Task: estimate the r2SCAN result for Pt3Pd2Ti3 (space group Immm, orthorhombic).
Answer: absorption cross section per unit volume of a small sphere in water from 400 to 700 nm 9.1 μm²/μm³ and absorption cross section per unit volume of a small sphere in water from 700 to 1350 nm 4.2 μm²/μm³